DFT results

r²SCAN gives EuMgH4 (space group No. 36) a mean on-site interatomic force constant (IFC) for Eu of 95 N/m, a mean on-site interatomic force constant (IFC) for Mg of 126 N/m and a mean on-site interatomic force constant (IFC) for H of 55 N/m.

r²SCAN+U predicts that SrMnIrO6 (space group P312) (at 300 K) has a frequency at which the normalised accumulated lattice thermal conductivity for 100 nm crystallites reaches 50% of 77 cm⁻¹ and a frequency at which the normalised accumulated lattice thermal conductivity for 100 nm crystallites reaches 90% of 204 cm⁻¹.

r²SCAN predicts that RbAlF4 (space group No. 59) has a per-axis rms displacement of Rb atoms from equilibrium at 0 K of 0.051 Å, a per-axis rms displacement of Al atoms from equilibrium at 0 K of 0.044 Å and a per-axis rms displacement of F atoms from equilibrium at 0 K of 0.064 Å.

HSE06 + SOC predicts that conduction electrons in tetragonal YOF has a maximum power factor divided by relaxation time at 300 K of 3.1 ×10¹⁰ W/(m K² s), a maximum power factor divided by relaxation time at 600 K of 8.4 ×10¹⁰ W/(m K² s) and a maximum power factor divided by relaxation time at 900 K of 15 ×10¹⁰ W/(m K² s).

r²SCAN + SOC predicts that conduction electrons in MgAu2F8 (space group No. 14) has a S at carrier concentration 1e+18 cm⁻³ and T = 300 K of -718 μV K⁻¹, a S at carrier concentration 1e+19 cm⁻³ and T = 300 K of -519 μV K⁻¹, a S at carrier concentration 1e+20 cm⁻³ and T = 300 K of -321 μV K⁻¹ and a S at carrier concentration 1e+21 cm⁻³ and T = 300 K of -128 μV K⁻¹.

r²SCAN predicts that Sc5Sn3 (space group No. 193) has a per-axis rms displacement of Sc atoms from equilibrium at 298 K of 0.087 Å and a per-axis rms displacement of Sn atoms from equilibrium at 298 K of 0.081 Å.

r²SCAN gives Li2SO4·H2O (space group No. 4) a per-axis rms displacement of Li atoms from equilibrium at 298 K of 0.129 Å, a per-axis rms displacement of H atoms from equilibrium at 298 K of 0.226 Å, a per-axis rms displacement of S atoms from equilibrium at 298 K of 0.099 Å and a per-axis rms displacement of O atoms from equilibrium at 298 K of 0.136 Å.

r²SCAN gives ordered Sr0.5Ca0.5SnO3 (space group No. 31) (remark: signs depend on the cell's orientation) an e15 coefficient of -0.25 C m⁻², an e24 coefficient of -0.05 C m⁻², an e31 coefficient of 0.14 C m⁻², an e32 coefficient of -0.02 C m⁻² and an e33 coefficient of -0.29 C m⁻².

r²SCAN+rVV10 predicts that β-SeO2 has a highest phonon frequency ω_max of 956 cm⁻¹, a frequency of the highest longitudinal optical (LO) mode at the Γ point of 956 cm⁻¹, an average phonon frequency of 363 cm⁻¹, a Debye temperature from the mean phonon frequency of 697 K, a largest gap in the phonon spectrum of 139 cm⁻¹ and a zero-point energy (ZPE) of 67.6 meV per atom.

HSE06 + SOC predicts that SrIrP (space group No. 198) has an intrinsic conductivity per unit relaxation time (σ/τ) at T = 300 K of 140 ×10¹⁸ per Ω m s, an intrinsic conductivity per unit relaxation time (σ/τ) at T = 600 K of 140 ×10¹⁸ per Ω m s and an intrinsic conductivity per unit relaxation time (σ/τ) at T = 900 K of 140 ×10¹⁸ per Ω m s.

r²SCAN+U predicts that orthorhombic Ruddlesden–Popper La4Ni3O10 (space group No. 64) (remark: has imaginary modes; without LO-TO splitting) has a highest optical phonon frequency at Γ of 615 cm⁻¹.

r²SCAN + SOC gives Mg3WN3 (space group No. 63) (remark: The undoped crystal's own electrons and holes change the coefficient by 10 μV/K or more up to 10²⁰ per cm³ at 300 K, up to 10²⁰ at 600 K and up to 10²¹ at 900 K, and the second set's often at heavier doping and lower temperature too. Those values, of which some even have their sign reversed, hang on the overlap, and on giving electrons and holes the same relaxation time. r2SCAN can close a real gap) an undoped Seebeck coefficient at 300 K of 2 μV K⁻¹, an undoped Seebeck coefficient at 600 K of -3 μV K⁻¹ and an undoped Seebeck coefficient at 900 K of -5 μV K⁻¹.

r²SCAN predicts that BaGe(AsO4)2 (space group No. 12) has a V/N of 14.0 Å3/atom.

r²SCAN gives Ca4NF5 (space group No. 71) a high-frequency dielectric constant of 2.78, an ionic dielectric constant ε_ion of 6.78, a RI of 1.67, a birefringence Δn of 0.104, a normal-incidence reflectivity from ε∞ of 0.063 and an electronic polarizability of 13.3 Å³ per formula unit.

r²SCAN gives Ag2CrSe2F (space group No. 59) (remark: has imaginary modes; without LO-TO splitting) a highest optical phonon frequency at Γ of 271 cm⁻¹.

r²SCAN predicts that MgZn2WN4 (space group No. 121) has a high-frequency dielectric constant of 5.86, an ionic dielectric constant ε_ion of 5.50, a RI of 2.42, a birefringence Δn of 0.160, a normal-incidence reflectivity from ε∞ of 0.173 and an electronic polarizability of 14.6 Å³ per formula unit.